Computed values

Calculations on the $\mathrm{C_{O}}$-$\mathrm{N_{O}}$ complex in alpha-alumina (charge +2, spin 1/2, about C1 symmetry, nucleus: Al with 5 O at 1.82 to 2.01 Å and 1 N at 2.25 Å, 3.17 Å from the atom with the most spin) with hybrid DFT (HSE06) (remark: the isotropic part lacks core polarization) yield an isotropic ²⁷Al hyperfine coupling a of 16.4 MHz and an axial ²⁷Al hyperfine coupling b (A∥ = a + 2b) of 2.53 MHz.
With hybrid DFT (HSE06), we obtain for a $\mathrm{C_{N}}$ center in AlN (aluminum nitride) (charge +1, spin 1, about C1 symmetry, nucleus: Al with 3 N at 1.84 to 1.87 Å and 1 C at 2.04 Å, 2.04 Å from the atom with the most spin) (remark: the isotropic part lacks core polarization) an isotropic ²⁷Al hyperfine coupling a of -9.24 MHz and an axial ²⁷Al hyperfine coupling b (A∥ = a + 2b) of 6.52 MHz.